First-principles data

monoclinic Mn<sub>3</sub>FeGe<sub>2</sub> (Cm), (310) face by DFT (r2SCAN) → work function 4.45 eV
trigonal HfCu<sub>2</sub>P<sub>2</sub> (P-3m1) by DFT (r2SCAN) → elongation of the equilibrium shape 1, flatness of the equilibrium shape 1.17, share of the equilibrium shape on its main form of face 80 %, mean surface energy of the equilibrium shape 0.735 J/m², formation energy of a 5 nm particle -0.613 eV per atom, sphericity of the equilibrium shape 0.84
cubic ZrNi<sub>4</sub>Sn (F-43m) by DFT (PBEsol) → net moment 0.00 μB/atom
triclinic CuCd<sub>8</sub>Sb<sub>15</sub> (P1) by r2SCAN+rVV10 → density 6.28 g/cm³, energy above competing phases 91 meV/atom, cohesive energy 2.31 eV/atom
triclinic Sr<sub>16</sub>Ge<sub>7</sub>O<sub>28</sub>(CO<sub>4</sub>) (P1), compare: mixture by DFT-LDA → volume in LDA 13.83 Å³ per atom, formation energy in LDA -2.815 eV per atom
orthorhombic Ca<sub>2</sub>NiAlO<sub>5</sub> (Ima2) by DFT (r2SCAN) → bulk modulus 147 GPa
tetragonal MgCdGe<sub>2</sub>P<sub>4</sub> (I-4), (116) face by DFT (r2SCAN) → surface energy 0.84 J/m2
wurtzite InP (P63mc) by DFT (r2SCAN) → bulk modulus 68 GPa; vs observed: InP (cubic, F-43m): bulk modulus 71 GPa
trigonal HgSb<sub>2</sub> (P-3m1), B<sub>i</sub> by r2SCAN+rVV10 → volume that one added B atom takes up 22.3 Å³, change of the cell's net moment with one B atom added 0.00 μB
monoclinic Cu<sub>2</sub>SiTe<sub>3</sub> (Cc) by r2SCAN+rVV10 → volume 25.7 Å³/atom
tetragonal Sc<sub>4</sub>TaN<sub>5</sub> (I4/m) by DFT (r2SCAN) → density 6.48 g/cm³, energy above competing phases 25 meV/atom, cohesive energy 6.84 eV/atom, states at Fermi level 0.22 per eV per atom
orthorhombic MnCoP (Pnma) by DFT (r2SCAN) → bulk modulus 172 GPa